Computed values

formula  functional  remark  result
amorphous Si70K30 oxide  r²SCAN+rVV10  a learned potential made the glass  volumetric mass density 2.267 g/cc; Young modulus 41.1 GPa; ⟨CN_cation⟩ 4.83; bond length averaged over all bonds 2.169 angstrom; ΔEf -2.84 eV atom⁻¹
glassy Ta80Cu20  r2SCAN  a learned potential made the glass  volumetric mass density 15.19 g/cc; mean coordination number ⟨r⟩ 12.6; bond length averaged over all bonds 2.910 angstrom; ΔEf 0.172 eV atom⁻¹
49.5B2O3·37.4Al2O3·13.1GeO2 glass  r²SCAN+rVV10  a learned potential made the glass  volumetric mass density 2.429 g/cc; Young modulus 60.6 GPa; ⟨CN_cation⟩ 3.71; bond length averaged over all bonds 1.612 angstrom; ΔEf -2.70 eV atom⁻¹
amorphous Si57Ca24Ba19 oxide  r²SCAN+rVV10  a learned potential made the glass  volumetric mass density 3.349 g/cc; Young modulus 63.6 GPa; ⟨CN_cation⟩ 5.23; bond length averaged over all bonds 2.172 angstrom; ΔEf -3.18 eV atom⁻¹
83.5SnO2·6.6In2O3·3.3Ga2O3·6.6ZnO glass  r²SCAN+rVV10  a learned potential made the glass  volumetric mass density 6.530 g/cc; Young modulus 131 GPa; ⟨CN_cation⟩ 5.75; bond length averaged over all bonds 2.072 angstrom; ΔEf -1.76 eV atom⁻¹
Ge8Sb52Te40 glass  r²SCAN+rVV10  a learned potential made the glass  volumetric mass density 5.992 g/cc; Young modulus 27.2 GPa; mean coordination number ⟨r⟩ 2.87; bond length averaged over all bonds 2.867 angstrom; ΔEf 0.0547 eV atom⁻¹
Ga19Ge44Te37 glass  r²SCAN+rVV10  a learned potential made the glass  volumetric mass density 5.380 g/cc; Young modulus 44.2 GPa; mean coordination number ⟨r⟩ 3.44; bond length averaged over all bonds 2.596 angstrom; ΔEf -0.0291 eV atom⁻¹
amorphous Ge18Sb6Se76  r²SCAN+rVV10  a learned potential made the glass  volumetric mass density 4.341 g/cc; Young modulus 14.6 GPa; mean coordination number ⟨r⟩ 2.43; bond length averaged over all bonds 2.414 angstrom; ΔEf -0.116 eV atom⁻¹
(In2O3)0.263(ZnO)0.496(Ga2O3)0.241 glass  r²SCAN+rVV10  a learned potential made the glass  volumetric mass density 5.928 g/cc; Young modulus 101 GPa; ⟨CN_cation⟩ 4.77; bond length averaged over all bonds 2.023 angstrom; ΔEf -1.79 eV atom⁻¹
Sb6Te85Se9 glass  r²SCAN+rVV10  a learned potential made the glass  volumetric mass density 5.704 g/cc; Young modulus 19.6 GPa; mean coordination number ⟨r⟩ 2.32; bond length averaged over all bonds 2.827 angstrom; ΔEf 0.0983 eV atom⁻¹
81.3ZnO·9.9Al2O3·8.8SnO2 glass  r²SCAN+rVV10  a learned potential made the glass  volumetric mass density 5.071 g/cc; Young modulus 97.6 GPa; ⟨CN_cation⟩ 4.34; bond length averaged over all bonds 1.960 angstrom; ΔEf -1.89 eV atom⁻¹
83TiO2·10.5La2O3·6.4Bi2O3 glass  r²SCAN+rVV10  a learned potential made the glass  volumetric mass density 5.172 g/cc; Young modulus 105 GPa; ⟨CN_cation⟩ 6.12; bond length averaged over all bonds 2.131 angstrom; ΔEf -3.23 eV atom⁻¹
58.4HfO2·33.5SiO2·8.1Ta2O5 glass  r²SCAN+rVV10  a learned potential made the glass  volumetric mass density 6.744 g/cc; Young modulus 99.2 GPa; ⟨CN_cation⟩ 5.38; bond length averaged over all bonds 1.969 angstrom; ΔEf -3.34 eV atom⁻¹
amorphous Ta62Nb23B8Pd7  r2SCAN  a learned potential made the glass  volumetric mass density 13.58 g/cc; mean coordination number ⟨r⟩ 12.4; bond length averaged over all bonds 2.930 angstrom; ΔEf 0.0389 eV atom⁻¹
In15Ge46Te39 glass  r²SCAN+rVV10  a learned potential made the glass  volumetric mass density 5.634 g/cc; Young modulus 37.3 GPa; mean coordination number ⟨r⟩ 3.40; bond length averaged over all bonds 2.702 angstrom; ΔEf -0.0118 eV atom⁻¹
27.9In2O3·52.9SnO2·13.2Ga2O3·5.9Al2O3 glass  r²SCAN+rVV10  a learned potential made the glass  volumetric mass density 6.326 g/cc; Young modulus 119 GPa; ⟨CN_cation⟩ 5.54; bond length averaged over all bonds 2.065 angstrom; ΔEf -1.92 eV atom⁻¹
Al0.63Zr0.37O0.825N0.573 glass  r²SCAN+rVV10  a learned potential made the glass  volumetric mass density 4.176 g/cc; Young modulus 160 GPa; ⟨CN_cation⟩ 4.86; bond length averaged over all bonds 1.985 angstrom; ΔEf -2.53 eV atom⁻¹
85.7HfO2·9.1Al2O3·5.1Nb2O5 glass  r²SCAN+rVV10  a learned potential made the glass  volumetric mass density 8.131 g/cc; Young modulus 136 GPa; ⟨CN_cation⟩ 6.03; bond length averaged over all bonds 2.060 angstrom; ΔEf -3.56 eV atom⁻¹
80.2ZnO·15Al2O3·4.8Ga2O3 glass  r²SCAN+rVV10  a learned potential made the glass  volumetric mass density 4.854 g/cc; Young modulus 104 GPa; ⟨CN_cation⟩ 4.20; bond length averaged over all bonds 1.924 angstrom; ΔEf -2.07 eV atom⁻¹
43.7SnO2·41.4ZnO·14.9Ga2O3 glass  r²SCAN+rVV10  a learned potential made the glass  volumetric mass density 6.037 g/cc; Young modulus 115 GPa; ⟨CN_cation⟩ 5.08; bond length averaged over all bonds 2.009 angstrom; ΔEf -1.77 eV atom⁻¹
glassy Co85B15  r2SCAN  a learned potential made the glass  volumetric mass density 8.528 g/cc; mean coordination number ⟨r⟩ 12.3; bond length averaged over all bonds 2.431 angstrom; ΔEf 0.0629 eV atom⁻¹
Si10As14Te76 glass  a learned potential  -  volumetric mass density 5.256 g/cc; atomic density (N) 28.70 atoms/nm³; average coordination 2.552
Ge40Te19.8Se40.2 glass  a learned potential  -  volumetric mass density 4.702 g/cc; atomic density (N) 32.91 atoms/nm³; average coordination 2.827
Ti60B40 glass  r2SCAN  a learned potential made the glass  volumetric mass density 4.446 g/cc; mean coordination number ⟨r⟩ 11.3; bond length averaged over all bonds 2.586 angstrom; ΔEf -0.406 eV atom⁻¹
78.4ZnO·13.6In2O3·8WO3 glass  r²SCAN+rVV10  a learned potential made the glass  volumetric mass density 6.153 g/cc; Young modulus 88.1 GPa; ⟨CN_cation⟩ 4.58; bond length averaged over all bonds 2.019 angstrom; ΔEf -1.68 eV atom⁻¹
amorphous W51B36Zr13  r2SCAN  a learned potential made the glass  volumetric mass density 13.52 g/cc; mean coordination number ⟨r⟩ 11.3; bond length averaged over all bonds 2.662 angstrom; ΔEf -0.0488 eV atom⁻¹
46Ta2O5·31Bi2O3·23GeO2 glass  r²SCAN+rVV10  a learned potential made the glass  volumetric mass density 7.633 g/cc; Young modulus 71.5 GPa; ⟨CN_cation⟩ 5.52; bond length averaged over all bonds 2.083 angstrom; ΔEf -2.41 eV atom⁻¹
36.2ZnO·17.4Nb2O5·16.8Ta2O5·29.5ZrO2 glass  r²SCAN+rVV10  a learned potential made the glass  volumetric mass density 5.858 g/cc; Young modulus 90.2 GPa; ⟨CN_cation⟩ 5.48; bond length averaged over all bonds 2.012 angstrom; ΔEf -2.85 eV atom⁻¹
85SiO2·15MgO glass  r²SCAN+rVV10  a learned potential made the glass  volumetric mass density 2.302 g/cc; Young modulus 68.3 GPa; ⟨CN_cation⟩ 4.06; bond length averaged over all bonds 1.684 angstrom; ΔEf -2.95 eV atom⁻¹
53SiO2·47CaO glass  r²SCAN+rVV10  a learned potential made the glass  volumetric mass density 2.794 g/cc; Young modulus 70.9 GPa; ⟨CN_cation⟩ 5.03; bond length averaged over all bonds 2.064 angstrom; ΔEf -3.20 eV atom⁻¹
59SnO2·30GeO2·11WO3 glass  r²SCAN+rVV10  a learned potential made the glass  volumetric mass density 5.769 g/cc; Young modulus 83.8 GPa; ⟨CN_cation⟩ 5.26; bond length averaged over all bonds 1.968 angstrom; ΔEf -1.76 eV atom⁻¹
40.7In2O3·40SnO2·7.4Ga2O3·11.9ZnO glass  r²SCAN+rVV10  a learned potential made the glass  volumetric mass density 6.533 g/cc; Young modulus 112 GPa; ⟨CN_cation⟩ 5.48; bond length averaged over all bonds 2.099 angstrom; ΔEf -1.78 eV atom⁻¹